Simulation summary

We ran r²SCAN+D3(BJ)-ATM on BiAsS3 in Pmn2_1, orthorhombic (remark: doubtful: the cell and its end members may not have kept one structure) and found that its energy of mixing ΔE_mix (reference states: As2S3 and Bi2S3, both in space group Pnma) is 46.42 meV per atom.